Calculated properties

Compound, Symmetry, Case, Theory, Wire-grid extinction ratio at 193 nm [dB], Wire-grid transmittance at 193 nm [%]
SnIn2ZnSb4, "I-42m, No. 121", "gap: own, wavelength: 193, period: 100, width: 30, height: 150", "Meep, on r2SCAN+rVV10", 9.7, 27